{"formula": "orthorhombic Er₂Sn₂SiTe", "sg": "#63", "xc": "DFT-r2SCAN", "enthalpy of formation [eV/atom]": -0.81}
{"formula": "Y6Zr21C26", "sg": "Fm-3m", "xc": "DFT-PBEsol", "remark": "the magnetic order is undecided", "max. atomic moment [Bohr magnetons]": 0.02, "saturation magnetisation μ_0M_s [T]": 0.01, "absolute spin polarisation at the Fermi level [%]": 15}
{"formula": "tetragonal ScCrO₄", "sg": "#141", "xc": "DFT-HSE06", "magnetization M [μB/atom]": 0.17}
{"formula": "tetragonal SrSO₄", "sg": "#88", "case": "(123) slab", "xc": "DFT-r2SCAN", "remark": "perhaps lowered by a distortion", "surface energy σ [J m-2]": 0.61}
{"formula": "hexagonal Rb₂Hf₃Te₇", "sg": "#176", "case": "(101̄1) slab", "xc": "r2SCAN+rVV10", "surface energy σ [J m-2]": 0.43}
{"formula": "YRhMoO6", "sg": "Pna21", "case": "(310) surface, on: cation", "xc": "DFT-r2SCAN", "Ead of H₂O on a metal(loid) cation [eV]": -1.58, "Ead of NH₃ on a metal(loid) cation [eV]": -2.15, "ΔΔE_ads(H₂O − NH₃) at a metal/metalloid ion site [eV]": 0.57}
{"formula": "double perovskite Ca₂GaTaO₆", "case": "(001) slab, against: SiC", "xc": "DFT-r2SCAN", "remark": "from the mean of two faces 2.0 eV apart; about 1.8 eV more on a face of like energy", "semilocal IP [eV]": 5.97, "semi-local DFT electron affinity (EA) [eV]": 1.02}
{"formula": "monoclinic CuTe₂I", "sg": "#14", "xc": "DD-r2SCANH with spin-orbit coupling", "bandgap difference (lowest direct − fundamental, DD-r2SCANH) [eV]": 0.07}
{"formula": "La2Ru", "sg": "I4/mmm", "xc": "r2SCAN+rVV10", "enthalpy of formation [eV/atom]": -0.15}
{"formula": "CaGeAs", "sg": "P21/c", "xc": "r2SCAN+rVV10", "magnetization M [μB/atom]": 0.00}
{"formula": "orthorhombic EuHfS₃", "sg": "#62", "case": "(101) slab", "xc": "DFT-r2SCAN", "adsorption energy of the undissociated NH₃ molecule with the r²SCAN meta-GGA [eV]": -1.16}
{"formula": "rhombohedral NaScTe₂", "sg": "#166", "xc": "r2SCAN+rVV10", "D_calc [g/cm3]": 4.72, "decomposition energy (negative if stable) [meV per atom]": -95, "cohesive energy Ec [eV/atom]": 4.00}
{"formula": "InSb", "case": "(100) slab", "xc": "r2SCAN+rVV10", "surface energy σ [J m-2]": 0.67}
{"formula": "monoclinic Ag₄TeO₅", "sg": "#15", "case": "neutral oxygen monovacancy (V_{O}), O-rich regime", "xc": "DFT-r2SCAN", "E_f [eV]": 1.40}
{"formula": "Sr2LaAlO5", "sg": "P21/c", "xc": "a calculation of Ce³⁺'s light (r2SCAN+U ΔSCF and a learned potential's force constants)", "linewidth of each of the two Ce(III) emission sub-bands at 300 K [meV]": 247}
{"formula": "rhombohedral CaTi₄Sn₃O₁₂", "sg": "#148", "xc": "DFT-r2SCAN", "B0 [GPa]": 38}
{"formula": "spinel CdGa₂O₄", "case": "hydrogen in an interstitial position (Hᵢ)", "xc": "r2SCAN, against HSE06's band edges", "defect formation energy of the +1 hydrogen interstitial at the valence band edge with respect to gaseous H₂ [eV]": -1.41}
{"formula": "monoclinic CuNbO₃", "sg": "#12", "xc": "r2SCAN+rVV10, averaged at 300 K", "average hole effective mass [mₑ]": 15.00}
{"formula": "Be27PoS26", "sg": "F-43m", "xc": "DFT-r2SCAN", "cell volume per atom [Å³/atom]": 14.8}
{"formula": "hexagonal U₂Co₃Be", "sg": "#194", "case": "(202̄3) slab, non-spin-polarized", "xc": "DFT-PBEsol", "surface energy σ [J m-2]": 2.76}
{"formula": "tetragonal WO₃", "sg": "#122", "xc": "DFT-r2SCAN", "magnetization M [μB/atom]": 0.00}
{"formula": "tetragonal LiGaSe₂", "sg": "#115", "xc": "r2SCAN+rVV10", "G [GPa]": 20, "Young's modulus of elasticity [GPa]": 51}
{"formula": "hexagonal AlZr₃N₂", "sg": "#194", "case": "(101̄0) slab", "xc": "DFT-r2SCAN", "remark": "on (10−10), O next to Zr, H to Al and Zr", "r2SCAN dissociative adsorption energy of H₂O (adjacent fragments) [eV]": -2.06}
{"formula": "hexagonal Mg₃Pt₅B", "sg": "#189", "xc": "DFT-r2SCAN", "B0 [GPa]": 161}